Ti10Sn7(10-11) surface in P-31m, No. 162, film thickness 8.7 Å | PBEsol | work function φ 3.86 eV
Y3Ag3Si2Ge(10-10) surface in P-62m, No. 189, film thickness 12.1 Å | vdW-DF | work function φ 2.50 eV